First-principles data

We ran PBEsol on HSE06 geometries on the point defect Pt_Si in 3C-SiC (3C polytype, charge 0, spin 1, about Cs symmetry, nucleus: C with 3 Si at 1.85 to 1.89 Å and 1 Pt at 2.04 Å, 2.04 Å from the atom with the most spin) (remark: the ground state is unsure) and found that its isotropic HFCC for ¹³C is 3.20 MHz, its ¹³C anisotropic hyperfine parameter b (A∥ = a + 2b) is 5.65 MHz and its Voronoi spin population of the atom is 0.153 electrons.

We ran r²SCAN+rVV10 on a parallel bilayer of CdI2-type ZnBr2 on SnSe2 with its upper layer shifted 5/12 of the cell's long diagonal from AbC CaB stacking (sites lettered from the bottom, anions in capitals, strained to a common lattice, AbC AbC is at 1/3) (remark: not checked against measurements) and found that its ΔE relative to AbC AbC stacking is 7.50 meV per unit cell, its spacing of the atomic planes bounding the van der Waals gap is 3.317 Å and its ΔV (top vacuum − bottom vacuum) is 89.4 mV.